Calculated properties

| compound | case | method | remark | result |
|---|---|---|---|---|
| SiO2/4H-SiC stack with (0001) and (000-1) interfaces (model 4) | C atom (bonded to 1 C at 1.65 Å and 3 Si at 1.91 to 1.94 Å; 1.3 Å from the defect's centre; 1.3 Å into the 4H-SiC from the interface at the Si face (0001) of 4H-SiC) at a regular C-C bond with added O (charge 0; 0.5 Å into the 4H-SiC from the interface at the Si face (0001) of 4H-SiC) in a stack | r2SCAN ΔSCF on HSE06 geometries | atoms' shifts narrowly missed their lab check; one small model of the interface; a bond of the stack has broken; the named bond stays whole, and another breaks | C 1s binding energy shift with respect to the same atom without the defect -0.06 eV |
| bare Ru(0001) | C atom (bonded to H and 2 N, and to Ru of the surface; one of 2 alike) of intact adsorbed 1,2,4-triazole, coverage 0.99 per nm² | PBEsol ΔSCF on r2SCAN+rVV10 geometries | not checked against measurements | core-level C 1s binding-energy shift (relative to C bonded to H and 2 N in gaseous triazole, a mean over 2 such atoms, after adding the adsorbate-free surface's work function) -1.47 eV |
| bare MgO (100) substrate | C atom (bonded to 2 H, C and Al; one of 3 alike) of intact adsorbed AlEt3, areal coverage of 0.71 per square nanometer | HSE06 ΔSCF on r2SCAN+rVV10 geometries | not checked against measurements | ΔE_B(C 1s) with C bonded to 2 H, C and Al in gas-phase AlEt3 as zero -1.70 eV |
| clean amorphous InGaZnO4 | C atom (in a molecule with no bond to the surface; bonded to 2 F and 2 C; one of 4 alike) of intact adsorbed octafluorocyclobutane, areal coverage of 0.86 per square nanometer | HSE06 ΔSCF on r2SCAN+rVV10 geometries | not checked against measurements; one small patch, and a learned potential made the glass | core-level C 1s binding-energy shift (relative to C bonded to 2 F and 2 C in gaseous C4F8) -0.66 eV |
| surface-hydroxylated m-HfO2(-111) (2.3 OH_t and 2.3 OH_br per nm²) | C atom (bonded to 3 H and Si; C-Si 1.87 Å) of intact adsorbed SiMe2Cl2, areal coverage of 0.76 per square nanometer | PBEsol ΔSCF on r2SCAN+rVV10 geometries | not checked against measurements; partly dissociated, with a bond stretched by over 18%; at best metastable, as a reacted form is lower | core-level C 1s binding-energy shift (relative to C bonded to 3 H and Si in gaseous SiMe2Cl2) -1.27 eV |
| Mo(110), with half a layer of O in threefold hollows (2×1) | C atom (in C12H10Co2O6; bonded to 3 C and Co) of reacted dicobalt hexacarbonyl tert-butylacetylene (rearranged), coverage 0.55 per nm² | PBEsol ΔSCF on r2SCAN+rVV10 geometries | not checked against measurements; other products may be lower | core-level C 1s binding-energy shift (relative to C bonded to 2 C and 2 Co in gaseous CCTBA, after adding the adsorbate-free surface's work function) -0.77 eV |
| hydroxylated (111)-oriented slab of bixbyite In2O3 with 3.4 bridged OH groups per nm² | C atom (in C12H33HfN4; bonded to 2 H, N and C; C-N 1.46 Å, C-C 1.52 Å; one of 2 alike) of reacted Hf(NEtMe)4 (turned into C12H33HfN4 (with H from the slab, on O)), areal coverage of 0.56 per square nanometer | HSE06 ΔSCF on r2SCAN+rVV10 geometries | not checked against measurements; other products may be lower | carbon 1s core-electron binding energy shift (ΔCEBE) from C bonded to 2 H, N and C in gaseous tetrakis(ethylmethylamino)hafnium -0.85 eV |
| hydroxylated monoclinic ZrO2(-111), with 4.5 bridging OH per nm² | C atom (bonded to N and 2 C; C-N 1.35 Å, C-C 1.40 to 1.41 Å) of intact adsorbed benzotriazole, coverage 0.75 per nm² | HSE06 ΔSCF on r2SCAN+rVV10 geometries | not checked against measurements; at best metastable, as a reacted form is lower; a bond of the surface opens | core-level C 1s binding-energy shift (relative to C bonded to N and 2 C in gaseous benzotriazole, 1.36, 1.39 and 1.41 Å from its heavy neighbours) -0.84 eV |
| bare InP(110) | C atom (bonded to 3 H and Si; one of 6 alike) of intact adsorbed SiMe3(NHSiMe3), coverage 0.68 per nm² | r2SCAN ΔSCF on r2SCAN+rVV10 geometries | not checked against measurements | core-level C 1s binding-energy shift (relative to C bonded to 3 H and Si in gaseous SiMe3(NHSiMe3)) 0.05 eV; initial-state part of the C 1s shift (relative to C bonded to 3 H and Si in gaseous SiMe3(NHSiMe3)) 1.18 eV; final-state (screening) part of the C 1s shift (relative to C bonded to 3 H and Si in gaseous SiMe3(NHSiMe3)) -1.13 eV |
| a-Ta2O5 with OH coverage of 4.7 nm⁻² | C atom (bonded to 3 H and C) of intact adsorbed EtSH, areal coverage of 0.79 per square nanometer | r2SCAN ΔSCF on r2SCAN+rVV10 geometries | not checked against measurements; one small patch, and a learned potential made the glass; the surface is metastable, as it has a lower form | binding-energy shift of the C 1s photoelectron peak relative to C attached to 3 H and one C in gaseous ethanethiol -1.27 eV; initial-state part of the C 1s shift (relative to C bonded to 3 H and C in gaseous EtSH) 0.03 eV; final-state (screening) part of the C 1s shift (relative to C bonded to 3 H and C in gaseous EtSH) -1.30 eV |
| a-SiO2 with OH coverage of 4.1 nm⁻² | C atom (in a molecule with no bond to the surface; bonded to H, 2 C and Ru; one of 5 alike) of intact adsorbed (2,4-dimethylpentadienyl)(ethylcyclopentadienyl)ruthenium, areal coverage of 0.69 per square nanometer | PBEsol ΔSCF on r2SCAN+rVV10 geometries | not checked against measurements; one small patch, and a learned potential made the glass; the surface is metastable, as it has a lower form | core-level C 1s binding-energy shift (relative to C bonded to H, 2 C and Ru in gaseous Ru(EtCp)(dmpd), a mean over 5 such atoms) -0.03 eV |
| clean CoSi2(111) with the surface stacking sequence Si/Co/Si | C atom (in C8H21N2Si; bonded to 3 C and N; C-C 1.52 to 1.53 Å, C-N 1.52 Å) of reacted SiH2(NHtBu)2 (split into C8H21N2Si (on Co and Si) and H (on Co and Si)), areal coverage of 0.91 per square nanometer | RPBE ΔSCF on r2SCAN+rVV10 geometries | not checked against measurements; other products may be lower | core-level C 1s binding-energy shift (relative to C bonded to N and 3 C in gaseous SiH2(NHtBu)2, after adding the adsorbate-free surface's work function) -0.14 eV |